Computed values

GGA-PBEsol run on orthorhombic Cl6 K1 Mn2 Rb1 (Cmmm) finished: transverse sound velocity vt of the polycrystalline aggregate = 2.338 km/s, Debye temperature (elastic) = 268.1 K
GGA-PBEsol run on orthorhombic Ca1 Ir1 Zn2 (Cmcm) finished: transverse sound velocity vt of the polycrystalline aggregate = 1.696 km/s, Debye temperature (elastic) = 214.6 K
GGA-PBEsol run on tetragonal As4 Ge1 Sn1 Zn2 (I-4) finished: transverse sound velocity vt of the polycrystalline aggregate = 2.542 km/s, Debye temperature (elastic) = 292.9 K
PET-OMat-S (machine-learned potential) run on NaLa2TlSe3S (Pm) finished: transverse sound velocity vt of the polycrystalline aggregate = 1.859 km/s, Debye temperature (elastic) = 197.1 K
GGA-PBEsol run on monoclinic Bi1 Cl1 O2 Sr1 (P2_1/m) finished: transverse sound velocity vt of the polycrystalline aggregate = 1.751 km/s, Debye temperature (elastic) = 210.1 K
SevenNet-l3i5 (machine-learned potential) run on triclinic Be1 Hg1 Te5 Zn3 (P1) finished: transverse sound velocity vt of the polycrystalline aggregate = 1.796 km/s, Debye temperature (elastic) = 193.7 K
SevenNet-0 (machine-learned potential) run on monoclinic Co3 La2 Pt6 Rh1 (C2/m) (remark: not the ground state) finished: transverse sound velocity vt of the polycrystalline aggregate = 1.903 km/s, Debye temperature (elastic) = 244.4 K
PET-OMat-S (machine-learned potential) run on monoclinic Al1 Co4 Ga1 Zr4 (C2/m) finished: transverse sound velocity vt of the polycrystalline aggregate = 2.412 km/s, Debye temperature (elastic) = 320.8 K
PET-OMat-S (machine-learned potential) run on tetragonal In1 Li1 Mn4 Rh6 (I4/mmm) finished: transverse sound velocity vt of the polycrystalline aggregate = 2.663 km/s, Debye temperature (elastic) = 365.2 K
GGA-PBEsol run on hexagonal Mo2 N3 Nb1 (P6_322) finished: transverse sound velocity vt of the polycrystalline aggregate = 4.941 km/s, Debye temperature (elastic) = 756.6 K
MACE-MPA-0 (machine-learned potential) run on tetragonal Ca2 Pb2 S3 Te1 (I4/mmm) finished: transverse sound velocity vt of the polycrystalline aggregate = 1.924 km/s, Debye temperature (elastic) = 211.8 K
MACE-MPA-0 (machine-learned potential) run on orthorhombic Ag1 Cs4 Cu3 O4 (Fmm2) finished: transverse sound velocity vt of the polycrystalline aggregate = 1.328 km/s, Debye temperature (elastic) = 149.2 K
PET-OMat-S+D3(BJ) (machine-learned potential) run on Hf3ZrPd4Ge4 (Pm) finished: transverse sound velocity vt of the polycrystalline aggregate = 2.632 km/s, Debye temperature (elastic) = 343.1 K
GGA-PBEsol run on orthorhombic Cl1 Cs1 F2 (Pnnm) finished: transverse sound velocity vt of the polycrystalline aggregate = 0.981 km/s, Debye temperature (elastic) = 111.0 K
SevenNet-0 (machine-learned potential) run on Sn4Sb2Te5Se3 (P1) (remark: doubtful: it relaxed to a cell whose proportions differ from the given one's by over 8%) finished: transverse sound velocity vt of the polycrystalline aggregate = 1.014 km/s, Debye temperature (elastic) = 104.6 K
MACE-MPA-0 (machine-learned potential) run on monoclinic Co2 Ir3 Ni1 W2 (Pm) finished: transverse sound velocity vt of the polycrystalline aggregate = 3.005 km/s, Debye temperature (elastic) = 420.8 K
GGA-PBEsol run on tetragonal Ga2 Mn5 Zn1 (I4/mmm) (remark: doubtful) finished: transverse sound velocity vt of the polycrystalline aggregate = 3.214 km/s, Debye temperature (elastic) = 461.1 K
GGA-PBEsol run on orthorhombic Ir1 Ni1 Y2 (Amm2) finished: transverse sound velocity vt of the polycrystalline aggregate = 1.964 km/s, Debye temperature (elastic) = 241.4 K
GGA-PBEsol run on orthorhombic Ba4 H4 Se1 Te1 (Cmmm) finished: transverse sound velocity vt of the polycrystalline aggregate = 1.853 km/s, Debye temperature (elastic) = 211.4 K
GGA-PBEsol run on trigonal Ba1 F6 Ni1 Sr1 (P3m1) finished: transverse sound velocity vt of the polycrystalline aggregate = 2.414 km/s, Debye temperature (elastic) = 340.4 K
GGA-PBEsol run on V5MoFe4 (P4/mmm) finished: transverse sound velocity vt of the polycrystalline aggregate = 3.119 km/s, Debye temperature (elastic) = 456.3 K
GGA-PBEsol run on orthorhombic Cd3 Hg1 S1 Se3 (Amm2) finished: transverse sound velocity vt of the polycrystalline aggregate = 1.582 km/s, Debye temperature (elastic) = 175.9 K
PET-MAD-S 1.6 (machine-learned potential) run on orthorhombic Ge1 Ir2 La1 Si1 (I2_12_12_1) finished: transverse sound velocity vt of the polycrystalline aggregate = 2.155 km/s, Debye temperature (elastic) = 273.7 K
MACE-MPA-0 (machine-learned potential) run on orthorhombic Hf3 N4 O2 Zr1 (Amm2) finished: transverse sound velocity vt of the polycrystalline aggregate = 2.271 km/s, Debye temperature (elastic) = 292.8 K